Sc2AlGaO6 [R3] by LDA => highest Gamma-point phonon wavenumber of the calculated cell 682.3 cm-1
Ba2F2ICl [No. 99] by PBEsol => highest Gamma-point phonon wavenumber of the calculated cell 308.7 cm-1